| formula | case | method | remark | CBM energy at the K point referenced to the top-surface vacuum level [eV] | layer 1 contribution to the CBM (layers counted from the bottom) [%] | layer 2 contribution to the CBM (layers counted from the bottom) [%] | layer 3 contribution to the CBM (layers counted from the bottom) [%] | layer 4 contribution to the CBM (layers counted from the bottom) [%] | layer 5 contribution to the CBM (layers counted from the bottom) [%] |
|---|---|---|---|---|---|---|---|---|---|
| 5-layer stack of MoS2 in AbA BcB AbA BcB CbC stacking | sites lettered from the bottom, anions in capitals | HSE06 on r²SCAN+rVV10 geometries | not checked against measurements | -4.270 | 0.00 | 0.00 | 100 | 0.00 | 0.00 |